{"compound": "SnZrBr₆", "space_group": "No. 12", "system": "two-dimensional structure, 2 layers", "method": "rVV10", "ionization potential [eV]": 6.46}
{"compound": "GaAl2As3", "space_group": "Pmn21", "system": "(100) surface, 12.1 Å film", "method": "MS2", "electron affinity [eV]": 4.18}
{"compound": "ordered PbS₀.₆Se₀.₄(110) surface", "space_group": "No. 139", "system": "12.0 Å film", "method": "MACE-MPA-0 (machine-learned potential)", "surface energy [J/m²]": 0.13}
{"compound": "MoN", "space_group": "P31c", "method": "HSE06", "density of states within about 0.4 eV of the Fermi level [states/eV per atom]": 0.263}
{"compound": "CdHg₃ZnTe₅(112̄0) surface", "space_group": "No. 160", "system": "9.1 Å film", "method": "PBEsol", "electron affinity [eV]": 4.11}
{"compound": "Zr2Ti3C5", "space_group": "Immm", "method": "r2SCAN", "formation energy [eV per atom]": -0.98}
{"compound": "PbCdI₄", "space_group": "No. 12", "system": "In-on-Cd substitution (InCd), 1 in 6", "method": "r²SCAN+rVV10", "substitution energy [eV]": 0.69}
{"compound": "Cr₃N(112̄0) surface", "space_group": "No. 182", "system": "9.2 Å film", "method": "PBEsol", "density of states within about 0.2 eV of the Fermi level [states/eV per atom]": 1.036}
{"compound": "CdZnO2", "space_group": "C2/m", "method": "PBEsol", "shear modulus (Hill average) [GPa]": 50.80, "Young's modulus (Hill average) [GPa]": 138.1, "Poisson's ratio (Hill average)": 0.359, "longitudinal speed of sound in a polycrystal [km/s]": 5.487, "transverse speed of sound in a polycrystal [km/s]": 2.572, "elastic Debye temperature [K]": 383.7}
{"compound": "WB₄ (tungsten tetraboride)", "space_group": "No. 194", "method": "HSE06", "density of states within about 0.4 eV of the Fermi level [states/eV per atom]": 0.083}
{"compound": "ZrNbCAs", "space_group": "P-3m1", "system": "neutral As vacancy, 32-atom cell", "method": "r2SCAN", "mean outward shift of the defect site's first shell of neighbours [Å]": 0.026, "largest shift of a host atom [Å]": 0.070}
{"compound": "zinc-blende AlP", "space_group": "F-43m", "system": "Se substituting for Al, 1 in 27", "method": "r2SCAN", "lattice constant a [Å]": 5.492, "mean distance from the doped site to its 4 nearest neighbours [Å]": 2.550, "change in volume per atom [%]": 0.671}
{"compound": "In₂NAs", "space_group": "No. 1", "method": "HSE06", "calculated gap between filled and empty levels [eV]": 0.000}
{"compound": "SrPt₂GaAl", "space_group": "No. 119", "system": "Ir-on-Pt substitution (IrPt), 1 in 10", "method": "r2SCAN", "lattice constant a [Å]": 4.220, "lattice constant c [Å]": 11.14, "mean distance from the doped site to its 5 nearest neighbours [Å]": 2.535, "change in volume per atom [%]": -0.441}
{"compound": "VMo₂", "space_group": "No. 139", "method": "LDA", "remark": "doubtful: it includes the strain energy of another functional's geometry", "formation energy [eV per atom]": -0.12}
{"compound": "Zr₆SnBi₂(101̄0) surface", "space_group": "No. 189", "system": "6.7 Å film", "method": "r2SCAN", "density of states within about 0.2 eV of the Fermi level [states/eV per atom]": 1.210}
{"compound": "BeZnGe₂N₄", "space_group": "No. 82", "system": "Ga-on-Ge substitution (GaGe) (site 2 of 2), 1 in 10", "method": "HSE06", "remark": "doubtful: it includes the strain energy of another functional's geometry", "substitution energy [eV]": 1.86}
{"compound": "CdGa₂Se₂Te₂", "space_group": "No. 1", "system": "Pb-on-Ga substitution (PbGa) (site 1 of 2), 25% Pb", "method": "r²SCAN+rVV10", "calculated widest gap near the Fermi level [eV]": 0.291, "calculated gap between filled and empty levels [eV]": 0.000}
{"compound": "YCoF₅", "space_group": "No. 15", "method": "r2SCAN", "largest spin moment on one atom [μB]": 2.684}
{"compound": "Rb₂CaSn₂Se₄(010) surface", "space_group": "No. 12", "system": "4.2 Å film", "method": "BLYP", "electron affinity [eV]": 2.83}
{"compound": "V₈Ru(110) surface", "space_group": "No. 139", "system": "18.8 Å film", "method": "WC", "remark": "doubtful: it includes the strain energy of another functional's geometry", "surface energy [J/m²]": 3.11}
{"compound": "SrMgHfPt2", "space_group": "I-4m2", "method": "PET-OMAD-S (machine-learned potential)", "formation energy [eV per atom]": -0.79}
{"compound": "V₇W₂Mo₂(100) surface", "space_group": "No. 12", "system": "16.2 Å film", "method": "PET-OMAD-S (machine-learned potential)", "surface energy [J/m²]": 3.18}
{"compound": "Li₂TiF₆ (lithium hexafluorotitanate)", "space_group": "No. 162", "method": "LDA", "bulk modulus [GPa]": 81}